transition-state theory on r²SCAN+rVV10 predicts that the reaction O-[C6H15Si]* + HfCp(NMe2)3 → O-Hf(C5H5)(NMe2)2* + [C6H15Si]NMe2 (HfCp(NMe2)3 = (cyclopentadienyl)tris(dimethylamido)hafnium) at a full inhibitor layer of butyl(dimethylamino)dimethylsilane (bound by SiMe2(nBu)(NMe2) + H* → SiC6H15* + C2H7N; 2.1 per nm²), less one molecule per cell, on OH-terminated amorphous SiO2 (4.1 OH nm⁻²) (1.45 nm² slab cell, gas phase at 10 Pa) (remark: not checked against measurements; from a constrained structure, not a true saddle; one patch of a glass that a learned potential made; the separated products may be too high; the slab has a lower form; with estimated vibrations) has a log10 of the net rate per site in s⁻¹, ignoring competing reactions (150 °C) of -14.1, a log10 of the net rate per site in s⁻¹, ignoring competing reactions (250 °C) of -12.1 and a log10 of the net rate per site in s⁻¹, ignoring competing reactions (350 °C) of -10.7.

transition-state theory on HSE06-D3(BJ)//r²SCAN+rVV10 predicts that the reaction O-H* + Hf(NMe2)4 → O-Hf(NMe2)3* + HNMe2 (Hf(NMe2)4 = tetrakis(dimethylamido)hafnium) at a full inhibitor layer of (dimethylamino)trimethylsilane (bound by SiMe3(NMe2) + H* → SiC3H9* + C2H7N; 3.4 per nm²), less one molecule per cell, on amorphous TiO2 with 4.1 OH per nm² (1.46 nm² cell, gas at 10 Pa) (remark: not checked against measurements; one patch of a glass that a learned potential made; with estimated vibrations) has a log10 of the net rate per site in s⁻¹, ignoring competing reactions (150 °C) of 3.8, a log10 of the net rate per site in s⁻¹, ignoring competing reactions (250 °C) of 2.0 and a log10 of the net rate per site in s⁻¹, ignoring competing reactions (350 °C) of 0.7.